Q: What does RPBE give for B at the Σ3 (111)[1-10] symmetric tilt grain boundary in bcc W (number of solute atoms per unit GB area = 1.44 nm⁻²) (remark: the same calculation in r2SCAN missed its lab check)?
A: The segregation energy from its most stable site in bulk W (negative if bound) (most stable site) is -3.23 eV.